According to r2SCAN meta-GGA, orthorhombic LiSr2Si3 in Fddd, #70 has a volume per atom of 24.0 Å^3/atom.
According to r2SCAN meta-GGA, monoclinic Hf2TiO6 in P2_1/c, #14 has a volume per atom of 11.1 Å^3/atom.
At the r2SCAN meta-GGA level, orthorhombic Rh3Al4 in Cmmm, #65 shows a volume per atom of 14.7 Å^3/atom.
According to r2SCAN meta-GGA, Ba18Y11BiMo6O54 in C2/m has a volume per atom of 15.5 Å^3/atom.
According to r2SCAN+rVV10, tetragonal CdBe4Te5 in I-4m2, #119 has a volume per atom of 24.6 Å^3/atom.
According to r2SCAN+U, orthorhombic WSiO4 in Cmcm, #63 has a volume per atom of 11.7 Å^3/atom.
According to r2SCAN meta-GGA, Cu2Ni2Te5Se in Pmmn has a volume per atom of 23.1 Å^3/atom.
According to r2SCAN meta-GGA, monoclinic U2Mo2C3 in C2/m, #12 has a volume per atom of 14.4 Å^3/atom.
According to r2SCAN+rVV10, monoclinic TiV2MoO10 in Pc, #7 has a volume per atom of 15.0 Å^3/atom.
According to r2SCAN meta-GGA, monoclinic Ti12O23(O2) in Cm, #8 has a volume per atom of 11.2 Å^3/atom.
According to r2SCAN meta-GGA, Zr3O3N2 in P-1 has a volume per atom of 14.2 Å^3/atom.
According to r2SCAN meta-GGA, tetragonal Ba5Hf4TaN10 in P4/n, #85 has a volume per atom of 17.7 Å^3/atom.
According to r2SCAN+rVV10, triclinic Bi2GeTe5 in P-1, #2 has a volume per atom of 35.4 Å^3/atom.
According to r2SCAN meta-GGA, orthorhombic MgZnAl4As4Te2 in Pmc2_1, #26 has a volume per atom of 25.4 Å^3/atom.
At the r2SCAN+rVV10 level, Cu4Al6P16S in Fd-3m shows a volume per atom of 18.6 Å^3/atom.
At the r2SCAN meta-GGA level, orthorhombic Mn5Pd2 in Immm, #71 shows a volume per atom of 14.8 Å^3/atom.